PBEsol ΔSCF on r2SCAN+rVV10 geometries gives a surface Pt atom (bonded to 9 Pt, and to S of the adsorbate; 0.1 Å above the adsorbate-free surface's top heavy atom) beside intact adsorbed EtSH on clean Pt(111) surface (θ = 0.94 nm⁻²) (remark: its lab check passed, but had no case like this) a Pt 4f7/2 BE (vs. E$_{F}$, one-point calibration to experiment) of 71.49 eV and a Pt 4f7/2 chemical shift referenced to the substrate's own Pt 4f7/2 line of 0.42 eV. RPBE ΔSCF on r2SCAN+rVV10 geometries predicts that a Pt atom (in C3H9Pt; bonded to 3 C, and to 4 Al of the surface) of reacted Pt(MeCp)Me3 (split into C3H9Pt (on Al) and C6H7 (on Al)) on clean Al(111) surface (θ = 0.91 nm⁻²) (remark: its lab check passed, but had no case like this; its calibration, in a metal, may not carry over; other products may be lower; less sure for a transition metal in a compound) has a Pt 4f7/2 BE (vs. E$_{F}$, one-point calibration to experiment) of 72.69 eV.